Calculated properties

Cs2GaLi3O4 [Ibam], for T = 300 K by r²SCAN → κ_lat (a axis) 4.6 W m⁻¹ K⁻¹, LTC along the b-axis 4.0 W m⁻¹ K⁻¹, κ_L along c 0.85 W m⁻¹ K⁻¹
GeSe3Si [C2/m], for T = 300 K by r²SCAN+rVV10 → κ_lat (a axis) 3.4 W m⁻¹ K⁻¹, LTC along the b-axis 10 W m⁻¹ K⁻¹, κ_L along c 0.78 W m⁻¹ K⁻¹
CrF6V [R-3], for T = 600 K by r²SCAN+U → κ_lat (a axis) 5.4 W m⁻¹ K⁻¹, LTC along the b-axis 5.4 W m⁻¹ K⁻¹, κ_L along c 8.0 W m⁻¹ K⁻¹
B2GeNiO6 [R-3], for T = 300 K by r²SCAN+U → lattice component of thermal conductivity (κ_l) 22 W m⁻¹ K⁻¹, isotopically pure lattice thermal conductivity 23 W m⁻¹ K⁻¹, phonon thermal conductivity κ_ph in grains of size 100 nm 13 W m⁻¹ K⁻¹, lattice thermal diffusivity 7.5 mm²/s, isochoric heat capacity per unit volume 2.88 MJ/(m³ K), anharmonic phonon line width in % of frequency (heat-capacity-weighted average) 0.84
B2Ba2MnO6 [R-3m], for T = 300 K by r²SCAN+U → lattice component of thermal conductivity (κ_l) 1.4 W m⁻¹ K⁻¹, isotopically pure lattice thermal conductivity 1.5 W m⁻¹ K⁻¹, phonon thermal conductivity κ_ph in grains of size 100 nm 1.4 W m⁻¹ K⁻¹, lattice thermal diffusivity 0.64 mm²/s, isochoric heat capacity per unit volume 2.26 MJ/(m³ K), anharmonic phonon line width in % of frequency (heat-capacity-weighted average) 6.4
Ge2MgSr3 [Ibam], for T = 600 K by r²SCAN → lattice component of thermal conductivity (κ_l) 0.88 W m⁻¹ K⁻¹, isotopically pure lattice thermal conductivity 0.88 W m⁻¹ K⁻¹, phonon thermal conductivity κ_ph in grains of size 100 nm 0.75 W m⁻¹ K⁻¹, lattice thermal diffusivity 0.67 mm²/s, isochoric heat capacity per unit volume 1.31 MJ/(m³ K), anharmonic phonon line width in % of frequency (heat-capacity-weighted average) 5.4
dilithium tungstate [R-3], for T = 600 K by r²SCAN → lattice component of thermal conductivity (κ_l) 1.8 W m⁻¹ K⁻¹, isotopically pure lattice thermal conductivity 1.8 W m⁻¹ K⁻¹, phonon thermal conductivity κ_ph in grains of size 100 nm 1.5 W m⁻¹ K⁻¹, lattice thermal diffusivity 0.64 mm²/s, isochoric heat capacity per unit volume 2.77 MJ/(m³ K), anharmonic phonon line width in % of frequency (heat-capacity-weighted average) 5.9
CoMg6MnO8 [P4/mmm], for T = 600 K by r²SCAN+U → κ_lat (a axis) 12 W m⁻¹ K⁻¹, LTC along the b-axis 12 W m⁻¹ K⁻¹, κ_L along c 12 W m⁻¹ K⁻¹
BMnO4Pb [Pnma], for T = 600 K by r²SCAN+U → κ_lat (a axis) 1.0 W m⁻¹ K⁻¹, LTC along the b-axis 2.0 W m⁻¹ K⁻¹, κ_L along c 1.6 W m⁻¹ K⁻¹
NiO4V [C2/m], for T = 300 K by r²SCAN+U → lattice component of thermal conductivity (κ_l) 10 W m⁻¹ K⁻¹, isotopically pure lattice thermal conductivity 10 W m⁻¹ K⁻¹, phonon thermal conductivity κ_ph in grains of size 100 nm 6.2 W m⁻¹ K⁻¹, lattice thermal diffusivity 3.8 mm²/s, isochoric heat capacity per unit volume 2.72 MJ/(m³ K), anharmonic phonon line width in % of frequency (heat-capacity-weighted average) 2.0
Ba3Si2Sr [Pmc21], for T = 600 K by r²SCAN → κ_lat (a axis) 0.53 W m⁻¹ K⁻¹, LTC along the b-axis 0.49 W m⁻¹ K⁻¹, κ_L along c 0.53 W m⁻¹ K⁻¹
orthorhombic inverse perovskite Ca3GeO [Pnma], for T = 300 K by r²SCAN → κ_lat (a axis) 2.9 W m⁻¹ K⁻¹, LTC along the b-axis 2.7 W m⁻¹ K⁻¹, κ_L along c 3.0 W m⁻¹ K⁻¹
apatite-type O24P6SSr10, for T = 300 K by r²SCAN → κ_lat (a axis) 0.89 W m⁻¹ K⁻¹, LTC along the b-axis 0.89 W m⁻¹ K⁻¹, κ_L along c 1.3 W m⁻¹ K⁻¹
Cd2SSe [P-4m2], for T = 300 K by r²SCAN+rVV10 → lattice component of thermal conductivity (κ_l) 6.8 W m⁻¹ K⁻¹, isotopically pure lattice thermal conductivity 7.0 W m⁻¹ K⁻¹, phonon thermal conductivity κ_ph in grains of size 100 nm 3.2 W m⁻¹ K⁻¹, lattice thermal diffusivity 4.7 mm²/s, isochoric heat capacity per unit volume 1.47 MJ/(m³ K), anharmonic phonon line width in % of frequency (heat-capacity-weighted average) 2.1
Ba3Se7Th [Imm2], for T = 300 K by r²SCAN+rVV10 → κ_lat (a axis) 1.8 W m⁻¹ K⁻¹, LTC along the b-axis 1.4 W m⁻¹ K⁻¹, κ_L along c 1.3 W m⁻¹ K⁻¹
Ca2N5NbW [Cmc21], for T = 600 K by r²SCAN → lattice component of thermal conductivity (κ_l) 2.5 W m⁻¹ K⁻¹, isotopically pure lattice thermal conductivity 2.5 W m⁻¹ K⁻¹, phonon thermal conductivity κ_ph in grains of size 100 nm 2.3 W m⁻¹ K⁻¹, lattice thermal diffusivity 0.91 mm²/s, isochoric heat capacity per unit volume 2.79 MJ/(m³ K), anharmonic phonon line width in % of frequency (heat-capacity-weighted average) 4.9
Mg2SnF6 [P-31m], at 300 K by r²SCAN → κ_lat (a axis) 2.5 W m⁻¹ K⁻¹, LTC along the b-axis 2.5 W m⁻¹ K⁻¹, κ_L along c 1.9 W m⁻¹ K⁻¹
As4Cu2Mg2Sr3 [P-3m1], for T = 300 K by r²SCAN → lattice component of thermal conductivity (κ_l) 4.0 W m⁻¹ K⁻¹, isotopically pure lattice thermal conductivity 4.1 W m⁻¹ K⁻¹, phonon thermal conductivity κ_ph in grains of size 100 nm 2.9 W m⁻¹ K⁻¹, lattice thermal diffusivity 2.4 mm²/s, isochoric heat capacity per unit volume 1.68 MJ/(m³ K), anharmonic phonon line width in % of frequency (heat-capacity-weighted average) 1.3
FeO5Y2 [Pnma], for T = 600 K by r²SCAN+U → κ_lat (a axis) 2.3 W m⁻¹ K⁻¹, LTC along the b-axis 4.3 W m⁻¹ K⁻¹, κ_L along c 2.3 W m⁻¹ K⁻¹
BiInSe2 [R3m], at 300 K by r²SCAN+rVV10 → κ_lat (a axis) 1.2 W m⁻¹ K⁻¹, LTC along the b-axis 1.2 W m⁻¹ K⁻¹, κ_L along c 0.50 W m⁻¹ K⁻¹
Eu3F10Rb [Fm-3m], for T = 300 K by r²SCAN → lattice component of thermal conductivity (κ_l) 2.1 W m⁻¹ K⁻¹, isotopically pure lattice thermal conductivity 2.1 W m⁻¹ K⁻¹, phonon thermal conductivity κ_ph in grains of size 100 nm 1.7 W m⁻¹ K⁻¹, lattice thermal diffusivity 0.85 mm²/s, isochoric heat capacity per unit volume 2.50 MJ/(m³ K), anharmonic phonon line width in % of frequency (heat-capacity-weighted average) 4.0
CsIn7S9 [Pmmn], for T = 300 K by r²SCAN+rVV10 → lattice component of thermal conductivity (κ_l) 1.2 W m⁻¹ K⁻¹, isotopically pure lattice thermal conductivity 1.2 W m⁻¹ K⁻¹, phonon thermal conductivity κ_ph in grains of size 100 nm 1.0 W m⁻¹ K⁻¹, lattice thermal diffusivity 0.80 mm²/s, isochoric heat capacity per unit volume 1.49 MJ/(m³ K), anharmonic phonon line width in % of frequency (heat-capacity-weighted average) 2.9
FeO6SrTe [C2], for T = 600 K by r²SCAN+U → κ_lat (a axis) 3.8 W m⁻¹ K⁻¹, LTC along the b-axis 3.7 W m⁻¹ K⁻¹, κ_L along c 2.1 W m⁻¹ K⁻¹
magnesium silicon diphosphide [Pna21], for T = 300 K by r²SCAN → lattice component of thermal conductivity (κ_l) 22 W m⁻¹ K⁻¹, isotopically pure lattice thermal conductivity 22 W m⁻¹ K⁻¹, phonon thermal conductivity κ_ph in grains of size 100 nm 8.9 W m⁻¹ K⁻¹, lattice thermal diffusivity 13 mm²/s, isochoric heat capacity per unit volume 1.64 MJ/(m³ K), anharmonic phonon line width in % of frequency (heat-capacity-weighted average) 0.62
CoCuGaO4 [Imma], for T = 300 K by r²SCAN+U → lattice component of thermal conductivity (κ_l) 30 W m⁻¹ K⁻¹, isotopically pure lattice thermal conductivity 30 W m⁻¹ K⁻¹, phonon thermal conductivity κ_ph in grains of size 100 nm 12 W m⁻¹ K⁻¹, lattice thermal diffusivity 9.5 mm²/s, isochoric heat capacity per unit volume 3.10 MJ/(m³ K), anharmonic phonon line width in % of frequency (heat-capacity-weighted average) 1.1
AlAuCr4S8 [F-43m], for T = 600 K by r²SCAN → lattice component of thermal conductivity (κ_l) 1.9 W m⁻¹ K⁻¹, isotopically pure lattice thermal conductivity 1.9 W m⁻¹ K⁻¹, phonon thermal conductivity κ_ph in grains of size 100 nm 1.4 W m⁻¹ K⁻¹, lattice thermal diffusivity 0.85 mm²/s, isochoric heat capacity per unit volume 2.20 MJ/(m³ K), anharmonic phonon line width in % of frequency (heat-capacity-weighted average) 2.5
Ba3CaMo2O9 [C2], at 600 K by r²SCAN+U → lattice component of thermal conductivity (κ_l) 1.5 W m⁻¹ K⁻¹, isotopically pure lattice thermal conductivity 1.6 W m⁻¹ K⁻¹, phonon thermal conductivity κ_ph in grains of size 100 nm 1.4 W m⁻¹ K⁻¹, lattice thermal diffusivity 0.57 mm²/s, isochoric heat capacity per unit volume 2.70 MJ/(m³ K), anharmonic phonon line width in % of frequency (heat-capacity-weighted average) 7.0
Mn3O8Zn2 [C2/m], for T = 600 K by r²SCAN+U → lattice component of thermal conductivity (κ_l) 6.2 W m⁻¹ K⁻¹, isotopically pure lattice thermal conductivity 6.2 W m⁻¹ K⁻¹, phonon thermal conductivity κ_ph in grains of size 100 nm 4.4 W m⁻¹ K⁻¹, lattice thermal diffusivity 1.7 mm²/s, isochoric heat capacity per unit volume 3.70 MJ/(m³ K), anharmonic phonon line width in % of frequency (heat-capacity-weighted average) 3.2
GeO6Pt2 [C2/m], for T = 600 K by r²SCAN+rVV10 → lattice component of thermal conductivity (κ_l) 26 W m⁻¹ K⁻¹, isotopically pure lattice thermal conductivity 26 W m⁻¹ K⁻¹, phonon thermal conductivity κ_ph in grains of size 100 nm 16 W m⁻¹ K⁻¹, lattice thermal diffusivity 8.0 mm²/s, isochoric heat capacity per unit volume 3.28 MJ/(m³ K), anharmonic phonon line width in % of frequency (heat-capacity-weighted average) 1.5
åkermanite-type Ba2CoGe2O7, for T = 300 K by r²SCAN+U → lattice component of thermal conductivity (κ_l) 2.1 W m⁻¹ K⁻¹, isotopically pure lattice thermal conductivity 2.2 W m⁻¹ K⁻¹, phonon thermal conductivity κ_ph in grains of size 100 nm 1.5 W m⁻¹ K⁻¹, lattice thermal diffusivity 1.1 mm²/s, isochoric heat capacity per unit volume 1.99 MJ/(m³ K), anharmonic phonon line width in % of frequency (heat-capacity-weighted average) 3.2
AlMnO5P [P21/c], for T = 300 K by r²SCAN+U → lattice component of thermal conductivity (κ_l) 5.1 W m⁻¹ K⁻¹, isotopically pure lattice thermal conductivity 5.1 W m⁻¹ K⁻¹, phonon thermal conductivity κ_ph in grains of size 100 nm 3.5 W m⁻¹ K⁻¹, lattice thermal diffusivity 2.5 mm²/s, isochoric heat capacity per unit volume 2.07 MJ/(m³ K), anharmonic phonon line width in % of frequency (heat-capacity-weighted average) 1.8
K6O5Pb2 [P-1], for T = 300 K by r²SCAN → lattice component of thermal conductivity (κ_l) 1.0 W m⁻¹ K⁻¹, isotopically pure lattice thermal conductivity 1.0 W m⁻¹ K⁻¹, phonon thermal conductivity κ_ph in grains of size 100 nm 0.81 W m⁻¹ K⁻¹, lattice thermal diffusivity 0.62 mm²/s, isochoric heat capacity per unit volume 1.66 MJ/(m³ K), anharmonic phonon line width in % of frequency (heat-capacity-weighted average) 4.5